DFT results

According to GGA-PBE, the (110) surface of NiCuAl [F-43m] (9.9 Å film) has a density of states N(E) averaged over approximately EF ± 0.2 eV of 0.491 states/eV per atom.